{"compound": "TiWB2", "space_group": "Pmc21", "method": "hybrid DFT (HSE06)", "density of states within about 0.4 eV of the Fermi level [states/eV per atom]": 0.153}
{"compound": "Ca6SeTe5", "space_group": "C2/m", "method": "hybrid DFT (HSE06)", "computed band gap [eV]": 2.38}